With DFT (PBEsol), we obtain for Fe2CoNi(001) [Cmcm] (6.1 Å film) a net magnetization of 2.01 μB per atom.

With DFT (PBE), we obtain for a two-dimensional crystal of molybdenum diselenide an ionization energy of 5.33 eV.

With r2SCAN meta-GGA, we obtain for wolframite indium tantalate(001) (10.4 Å film) a mean nearest-neighbour (NN) spacing of 1.937 Å, a distance between the top and bottom atomic planes of the slab of 9.470 Å and a shortest nearest-neighbor distance of 1.818 Å.

Calculations on ordered AlAs0.5P0.5 [P-4m2] with PBE0@PBE yield a computed largest energy gap near the Fermi level of 2.543 eV and a computed E_gap (HOMO-LUMO) of 2.543 eV.

Calculations on Al5PAs2Sb2 [P1] with HSE06 hybrid DFT yield a computed largest energy gap near the Fermi level of 1.649 eV and a computed E_gap (HOMO-LUMO) of 1.649 eV.

With PBE0+D3(BJ)-ATM, we obtain for Cs at the K position (Cs_K) in ordered K0.4Na0.6Br [I4/mmm] (1 in 10) a computed largest energy gap near the Fermi level of 5.935 eV and a computed E_gap (HOMO-LUMO) of 5.935 eV.

With DFT-LDA, we obtain for PtPdNi2Si3Ge [Pm] (remark: doubtful: it includes the strain energy of another functional's geometry) a formation energy referenced to the Pm phases of PtPdNi2Si4 and PtPdNi2Ge4 of -0.801 meV atom⁻¹.

Calculations on PtNiSi2(110) [P4mm] (6.9 Å film) with DFT (PBEsol) yield a N(E) within ~0.2 eV of E_F of 0.256 states/eV per atom.